Computed values

EuTaO4 (C2/c) | PBEsol | cell length a: 7.027 angstrom | b lattice parameter: 11.00 angstrom | c: 5.080 angstrom